DFT results

[r2SCAN with HSE06 band edges] zincblende ZnS in F-43m, Ge replacing S (GeS), growth conditions giving the lowest defect formation energy: formation energy with Fermi level at valence band top (charge +4) = 0.04 eV, formation energy with Fermi level at valence band top (charge +3) = 0.53 eV, formation energy with Fermi level at valence band top (charge +1) = 1.38 eV, formation energy with Fermi level at valence band top (charge 0) = 2.63 eV, formation energy with Fermi level at valence band top (charge -1) = 4.55 eV, formation energy with Fermi level at valence band top (charge -2) = 7.26 eV
[r2SCAN+rVV10 with HSE06 band edges] Ba3S4I2 in C2/c, Te replacing I (TeI): transition level above valence band (+1/0) = 0.80 eV, transition level below conduction band (+1/0) = 2.45 eV, transition level above valence band (0/-1) = 0.82 eV, transition level below conduction band (0/-1) = 2.43 eV
[DFT-r2SCAN] YTiSi in P4/nmm, (101) surface, ending in Si over Ti: surface energy = 1.73 J/m2
[DFT-r2SCAN] (0 1 0)-oriented alpha-NaSbS2 surface, Na-terminated, with Sb beneath: theoretical gap at face = 1.20 eV
[DFT-HSE06] tetragonal TiSrO3, Mg replacing Ti (MgTi) (remark: sensitive to the host's soft mode; the perfect host can distort, which the reference lacks; the host may rearrange around Mg_Ti(0)): transition level above valence band (0/-2) = 0.69 eV, transition level below conduction band (0/-2) = 2.70 eV
[DFT-r2SCAN] alpha-quartz GeO2 in P3121, pair made of Al replacing Ge and Si replacing Ge (AlGe–SiGe): binding energy (positive if they attract) (Al_Ge(+1) + Si_Ge(0) → Al_Ge–Si_Ge(+1)) = 0.08 eV, binding energy (positive if they attract) (Al_Ge(0) + Si_Ge(0) → Al_Ge–Si_Ge(0)) = 0.06 eV, binding energy (positive if they attract) (Al_Ge(-1) + Si_Ge(0) → Al_Ge–Si_Ge(-1)) = 0.02 eV
[r2SCAN+rVV10 with HSE06 band edges] SnCdSbP in Cc, In replacing Cd (InCd): transition level above valence band (+1/0) = 0.58 eV, transition level below conduction band (+1/0) = 0.01 eV
[r2SCAN+rVV10 with HSE06 band edges] InBiTeS2 in P21/m, Ni replacing In (NiIn), growth conditions giving the lowest defect formation energy (remark: further charges may be stable): formation energy with Fermi level at valence band top (charge +3) = -0.64 eV, formation energy with Fermi level at valence band top (charge +2) = -0.33 eV, formation energy with Fermi level at valence band top (charge +1) = -0.14 eV, formation energy with Fermi level at valence band top (charge 0) = 0.94 eV, formation energy with Fermi level at valence band top (charge -1) = 1.56 eV, formation energy with Fermi level at valence band top (charge -2) = 3.14 eV
[DFT-HSE06] GaTe1−xSx (x = 0.75) in P63/mmc, chemically disordered alloy: theoretical band gap = 2.13 eV
[r2SCAN with HSE06 band edges] PdZnSr2O5 in Cmc21, vacancy on the Zn sublattice (VZn): transition level above valence band (+2/+1) = 0.32 eV, transition level below conduction band (+2/+1) = 1.60 eV, transition level above valence band (+1/0) = 0.82 eV, transition level below conduction band (+1/0) = 1.10 eV, transition level above valence band (0/-1) = 0.91 eV, transition level below conduction band (0/-1) = 1.01 eV
[r2SCAN with HSE06 band edges] lapieite (NiCuSbS3), Ni antisite on the Cu site (NiCu): transition level above valence band (+1/0) = 0.71 eV, transition level below conduction band (+1/0) = 0.71 eV, transition level above valence band (0/-1) = 1.08 eV, transition level below conduction band (0/-1) = 0.34 eV
[DFT-r2SCAN] (1 1 1)-oriented TaInBa2O6 surface in Fm-3m, terminated by half a plane of In, with BaO3 beneath, from the bulk band edges: ionization energy = 4.44 eV
[DFT-HSE06] ordered W0.5Mo0.5S2 in P-6m2, vacancy on the S sublattice (VS), Wyckoff position 2g (0, 0, 0.38): transition level above valence band (0/-1) = 0.91 eV, transition level below conduction band (0/-1) = 0.45 eV
[r2SCAN with HSE06 band edges] AuAsO4 in C2/c, N replacing O (NO), Wyckoff position 8f (0.02, 0.23, 0.07), chemical potentials set by the host's decomposition products: formation energy with Fermi level at valence band top (charge +1) = 3.57 eV, formation energy with Fermi level at valence band top (charge 0) = 4.22 eV, formation energy with Fermi level at valence band top (charge -1) = 6.99 eV
[r2SCAN+U] CaV2O4 in P21/c, neutral O vacancy, site 4e at 0.25 0.57 0.08, O-rich: change of net moment = 0.0 μB
[r2SCAN with HSE06 band edges] Sr3(BO3)P in P63/mmc, O on P's site: unpaired electrons (charge +1) = 0.00, unpaired electrons (charge 0) = 1, unpaired electrons (charge -1) = 0.00
[r2SCAN+rVV10 with HSE06 band edges] ZrS2 in R-3m, Al replacing Zr (AlZr) (remark: further charges may be stable): transition level above valence band (+1/-1) = 0.29 eV, transition level below conduction band (+1/-1) = 1.34 eV
[r2SCAN with HSE06 band edges] kesterite SnBeCu2Se4, vanadium replacing Sn, growth conditions giving the lowest defect formation energy: formation energy with Fermi level in mid gap = 1.15 eV
[DFT-r2SCAN] (2 1 1)-oriented Cu7YO12 surface in Im-3, O-terminated, with YCu (out of YCu3), O, O and O beneath, from the bulk band edges: electron affinity = 5.58 eV
[r2SCAN with HSE06 band edges] Sr2InTaO6 in P21/c, N on O's site, site 4e at 0.26 0.71 0.04: unpaired electrons (charge +3) = 0.00, unpaired electrons (charge +2) = 1, unpaired electrons (charge 0) = 1, unpaired electrons (charge -1) = 0.00
[DFT-HSE06] Cu2Cd0.25Mg0.75SiSe4 in Pmn21, chemically disordered alloy: theoretical band gap = 1.95 eV
[DFT-r2SCAN] C in Fd-3m, pair made of a substitutional Mg dopant and the H interstitial (Mg_C–H_i): binding energy (positive if they attract) (Mg_C(0) + H_i(+1) → Mg_C–H_i(+1)) = 3.22 eV, binding energy (positive if they attract) (Mg_C(0) + H_i(0) → Mg_C–H_i(0)) = 3.41 eV, binding energy (positive if they attract) (Mg_C(-1) + H_i(0) → Mg_C–H_i(-1)) = 3.44 eV
[r2SCAN+rVV10] (1 0 1)-oriented Bi2Sr3BaO surface in I4mm, SrO-terminated, with Sr beneath and, on the other side, Ba-terminated, with Bi beneath: mean surface energy = 0.77 J/m², mean tensile surface stress averaged over directions = 0.4 N/m
[DFT-r2SCAN] ordered ZnSe0.75S0.25 in P-43m, neutral vacancy on the Se sublattice (VSe), selenium chemical potential at its upper limit: defect formation energy = 3.90 eV